[hybrid DFT (HSE06)] wurtzite GaN, Ag substituting for Ga (Ag_Ga), charge -1, spin 1/2, about C3v symmetry, nucleus: N with 3 Ga at 1.88 to 1.90 Å and 1 Ag at 2.20 Å, 3.53 Å from the atom with the most spin, mean of 3 alike: smallest-magnitude principal value of the ¹⁴N hyperfine tensor = 0.43 MHz, intermediate-magnitude principal value of the ¹⁴N hyperfine tensor = 0.51 MHz, largest-magnitude principal component of the nitrogen-14 hyperfine interaction = 10.4 MHz, core contribution to A_iso(¹⁴N) = -3.17 MHz
[hybrid DFT (HSE06)] wurtzite AlN (space group P63mc), Hf on Al's site next to Si on Al's site, charge -1, spin 1/2, about Cs symmetry, nucleus: N with 3 Al at 1.86 to 1.89 Å and 1 Hf at 2.11 Å, 2.11 Å from the atom with the most spin, mean of 2 alike: smallest-magnitude principal value of the ¹⁴N hyperfine tensor = 0.18 MHz, intermediate-magnitude principal value of the ¹⁴N hyperfine tensor = 0.42 MHz, largest-magnitude principal component of the nitrogen-14 hyperfine interaction = 4.58 MHz, core contribution to A_iso(¹⁴N) = -0.91 MHz
[hybrid DFT (HSE06)] h-BN, vacancy–N complex (V_B–N_B), at the measured lattice, charge +1, spin 1, about C2v symmetry, nucleus: N with 2 N at 1.36 to 1.39 Å, part of the defect and with the most spin, mean of 2 alike: smallest-magnitude principal value of the ¹⁴N hyperfine tensor = -0.06 MHz, intermediate-magnitude principal value of the ¹⁴N hyperfine tensor = 0.46 MHz, largest-magnitude principal component of the nitrogen-14 hyperfine interaction = 54.8 MHz, core contribution to A_iso(¹⁴N) = -18.1 MHz